Calculated properties

Al<sub>3</sub>Y (P6<sub>3</sub>/mmc), chlorine–vacancy complex (Cl<sub>i</sub>–V<sub>Y</sub>)
functional: RPBE
remark: not checked against measurements
defect formation energy relative to the lowest-energy Cl site at the Al-rich limit where a native defect becomes spontaneous: 0.00 eV
defect formation energy relative to the lowest-energy Cl site at the Y-rich limit where a native defect becomes spontaneous: 3.93 eV
ΔE<sub>f</sub> relative to the most stable Cl site (midpoint chemical potentials): 1.88 eV